First-principles data

[r²SCAN] orthorhombic ordered RhSb0.5As0.5 in Pmn2_1: unscreened intraband plasma energy = 3.26 eV, lowest principal unscreened plasma frequency = 2.47 eV, lowest plasmon energy = 20.07 eV, absorptance averaged over the solar spectrum in the opaque limit = 49 %, light transmittance τv of a 10 nm layer = 22 %, hyperbolic window width = 0.00 eV
[r2SCAN+rVV10] tetragonal Tl5Hg2I4Br5 in I4/mcm: energy separation between the two highest valence bands = 0.00 eV
[r²SCAN] rhombohedral intermetallic SrMgRhZn in R3m: Sr 4d projected DOS at the Fermi level (states/eV per Sr atom) = 0.47, Rh 4d projected DOS at the Fermi level (states/eV per Rh atom) = 0.41, Zn 3d projected DOS at the Fermi level (states/eV per Zn atom) = 0.011
[r²SCAN] trigonal intermetallic Ti2Pd3In in P-3m1: Bader partial charge averaged over Ti sites = 1.50 e, Bader partial charge averaged over Pd sites = -1.10 e, Bader partial charge averaged over In sites = 0.31 e
[r²SCAN] monoclinic intermetallic MnAg2Au8 in C2/m: total magnetic moment per atom = 0.41 Bohr magnetons per atom
[r²SCAN] tetragonal palladium bismuth phosphide (Pd7BiP2) in I4/mmm: number of 3p electrons per phosphorus atom in filled states = 3.5, centre of gravity of the occupied P 3p states with respect to the Fermi energy = -5.45 eV
[r2SCAN+rVV10] orthorhombic cesium lutetium mercury telluride (CsLuHgTe3) in Cmcm: occupied Hg 5d band centre relative to the VBM = -7.24 eV, number of 5s electrons per tellurium atom in filled states = 1.8, occupied Te 5s band centre relative to the VBM = -10.88 eV, number of 5p electrons per tellurium atom in filled states = 4.8, occupied Te 5p band centre relative to the VBM = -2.10 eV
[r²SCAN] monoclinic thallium cadmium neptunium oxide (Tl2CdNp3O12) in C2/m: conduction-band effective mass along b = 24 m0
[r2SCAN+rVV10] hexagonal holmium iron antimonide (Ho6FeSb2) in P-62m: average Bader volume of Ho = 20.9 Å³, average Bader volume of Fe = 31.7 Å³, average Bader volume of Sb = 38.9 Å³
[r2SCAN+rVV10] trigonal calcium lead cadmium chloride (CaPbCdCl6) in P-31c: valence-band hole effective mass within the ab plane = 1.7 m0, hole effective mass along the c axis = 1.1 m0
[r²SCAN] tetragonal intermetallic IrPt6Cu in I4/mmm: formation energy from the elements = -0.02 eV atom⁻¹
[r2SCAN shifted to the HSE06 gap] orthorhombic strontium erbium sulfide (SrEr2S4) in Pnma: long-wavelength refractive index = 2.33, high-frequency dielectric constant = 5.43, refractive index at 589 nm = 2.44, Δn (long-wavelength limit) = 0.050, 589 nm birefringence = 0.063, energy at which direct absorption first reaches 1 per micrometre = 3.52 eV
[r²SCAN] orthorhombic scandium platinum silicide (Sc2Pt3Si5) in Cmc2_1: absorptive part of the interband relative permittivity at 3 eV = 19, absorptive part of the interband relative permittivity at 5 eV = 9.8
[r²SCAN] orthorhombic intermetallic Y6Ni2Al in Immm: N(EF) = 0.88 per eV per atom
[r²SCAN] hexagonal intermetallic KCo2In9 in P6/mmm: bulk modulus = 53 GPa
[r2SCAN+rVV10] monoclinic barium platinum phosphide (Ba6Pt2P) in C2/m: spectral position of the reflectivity minimum = 460 nm, R at the reflectance dip = 18 %
[r²SCAN] orthorhombic strontium copper titanium selenide (SrCuTiSe3) in Cmcm: formation energy from the elements = -1.39 eV atom⁻¹
[r2SCAN+rVV10] triclinic C14H10BrN3O3 in P1: me* = 10.00 m0
[r²SCAN] Ba2SnTaO6 in I4/m: free-carrier plasma frequency = 2.81 eV, root-mean-square Fermi velocity = 4.65 ×10⁵ m/s, product of resistivity and mean free path = 29.5 ×10⁻¹⁶ Ω m², lowest plasma frequency ωp = 2.79 eV, highest plasma frequency ωp in any direction = 2.85 eV, ρ × λ (best axis) = 28.1 ×10⁻¹⁶ Ω m²
[r²SCAN] trigonal AcSc(PO4)2 in P-3m1: average Bader volume of Sc = 8.4 Å³, average Bader volume of Ac = 21.3 Å³, average Bader volume of P = 2.7 Å³, average Bader volume of O = 16.0 Å³
[r²SCAN] tetragonal yttrium iridium germanide (YIr2Ge2) in I4/mmm: elastic constant C11 = 278 GPa, elastic constant C12 = 126 GPa, elastic constant C13 = 105 GPa, elastic constant C33 = 270 GPa, elastic constant C44 = 79.3 GPa, elastic constant C66 = 116 GPa
[r²SCAN] cubic intermetallic CaLaPdAu in F-43m: elastic constant C11 = 102 GPa, elastic constant C12 = 51.4 GPa, elastic constant C44 = 21.4 GPa
[r2SCAN+rVV10] monoclinic potassium yttrium neptunium selenide (K2YNpSe4) in P2/m: number of 4p electrons per selenium atom in filled states = 4.8, occupied Se 4p band centre relative to the VBM = -2.98 eV
[HSE06] triclinic SbI3Br2Cl6 in P-1: computed electronic band gap = 2.09 eV